Simulation summary

compound; symmetry; case; theory; remark; E_seg per Bi atom (bulk → relaxed cleavage surface, negative values weaken cohesion) [eV]; relative change in relaxed cleavage energy compared with the pristine crystal [%]
cubic Al; No. 225; (111) cleavage through a layer of substitutional Bi on Al sites, 3.63 Bi per nm² or 1 per 4 primitive cells of the plane, neutral cell, cut between atomic planes 2.30 Å apart; RPBE on rescaled r2SCAN geometries; "the same calculation in r2SCAN missed its lab check; the guests' form in the crystal is probably only metastable"; -1.99; -73.8